1. Nb3MoRu2 [P4/mmm]: PET-OMAD-S (machine-learned potential) volume 15.8 Å³ per atom
2. CdGa4Sb4Se [R3m], +0.8% biaxial strain in the (0001) plane: HSE06 volume 29.3 Å³ per atom